DFT results

At the LAK on r2SCAN geometries level, a Zn atom (bonded to 4 O; 3.11 Å from the defect) at interstitial H (charge +1; as a hydroxyl; nearest metals Zn at 2.3 Å, Zn at 2.3 Å, In at 2.6 Å, Ga at 2.8 Å and In at 3.0 Å) in amorphous In-Ga-Zn oxide (In:Ga:Zn = 2:1:1) (remark: such values missed their lab check; a learned potential made the glass) shows a C_Q(⁶⁷Zn) of 9.2 MHz.